Calculations on Na2Mn(SO4)2·2H2O (P2_1/c, monoclinic) with r²SCAN+U yield an elastic constant C46 of -1.8 GPa.
Calculations on Mg12PdIn3 (P4/mmm, tetragonal) with r²SCAN yield a Mg–Mg nearest-neighbor distance of 2.92 angstrom, a NN Mg–Pd separation of 2.92 angstrom and a NN Mg–In separation of 3.13 angstrom.
With r²SCAN, we obtain for KAg2GeF8 (P-1, triclinic) a volume per atom of 14.6 Å^3/atom.
Calculations on C6H10BaNiO11 (Cc, monoclinic) with r²SCAN+U+rVV10 yield an electron m* at 19° relative to the c axis of 18 m₀, an electron effective mass along b of 34 m₀ and an electron effective mass m* along a direction tilted 19° from the reciprocal axis a* of 36 m₀.